* monoclinic Sc3Al5N8 [Cm], on the lattice of Ga3Al5N8: DFT (PBE) electron band mass 1.00 m_e
* hexagonal zinc telluride (ZnTe) [P63mc]: DFT (PBE) electron band mass 0.09 m_e [experiment: ZnTe (F-43m): electron mass 0.12 m_e (average weighted mass)]
* TaVSe5 [Pm]: optB88-vdW (remark: doubtful: the gap is so narrow that the bands may be inverted) electron band mass 1.40 m_e
* tetragonal aluminum niobate (AlNbO4) [P-4m2]: DFT (PBE) (remark: doubtful) electron band mass 0.72 m_e
* GeS, sheet: PW91 electron band mass 0.41 m_e
* KInS2 [R-3m]: rSCAN electron band mass 0.24 m_e
* trigonal InSc3Al2N6 [P3m1], on the lattice of InGa3Al2N6: DFT (PBE) electron band mass 0.42 m_e
* trigonal NaAg2Br2I [P3m1]: DFT (PBEsol) electron band mass 0.22 m_e
* cubic calcium hafnate (CaHfO3) [Pm-3m], on the lattice of CaTiO3: DFT (PBE) electron band mass 0.45 m_e
* monoclinic ZnSnSi2O7 [C2]: DFT-LDA electron band mass 0.39 m_e
* trigonal Sc5BN6 [P3m1]: rSCAN electron band mass 0.33 m_e
* rhombohedral zinc silicon nitride (ZnSiN2) [R3m]: mBJ electron band mass 0.29 m_e